1. clean Cu(110), ordered monolayer of the amine C8H19N (R-NH2 → RNH2*, R = octyl), coverage 5.58 molecules nm⁻², 1 per surface cell: BEEF-vdW on rev-vdW-DF2 geometries (remark: not checked against measurements; a thicker slab binds a little more weakly) reaction energy per molecule (from the uncoated surface and the gas, negative if favourable) -0.90 eV
2. H-terminated (111) face of diamond, one H on every top C atom, ordered monolayer of the alkene C14H28 (C-H* + R-CH=CH2 → C-CH2CH2R*, R = dodecyl), coverage 3.65 molecules nm⁻², 1 per surface cell: rev-vdW-DF2 (remark: not checked against measurements) reaction energy per molecule (from the uncoated surface and the gas, negative if favourable) -1.21 eV, reaction energy per area (from the uncoated surface and the gas, negative if favourable) -4.4 eV/nm²
3. bare rutile SnO2(110), ordered monolayer of the phosphonic acid C4H11O3P (R-PO(OH)2 → RPO3H* + H*, R = butyl, H* on a surface anion), 2.33 molecules per nm², 1 per cell: rev-vdW-DF2 (remark: not checked against measurements; sensitive to the slab's thickness; protons moved, so the layer isn't quite the equation's product) reaction energy per molecule (from the uncoated surface and the gas, negative if favourable) -3.97 eV, reaction energy per area (from the uncoated surface and the gas, negative if favourable) -9.2 eV/nm²
4. bare RuAl(110), ordered monolayer of the carboxylic acid C12H25NO2 (R-COOH → RCOO* + ½ H2, R = 11-aminoundecyl), 5.32 molecules per nm², 2 per cell: optB88-vdW on rev-vdW-DF2 geometries (remark: not checked against measurements; r2SCAN+rVV10's magnetism here may be an artefact) reaction energy per molecule (from the uncoated surface and the gas, negative if favourable) -2.89 eV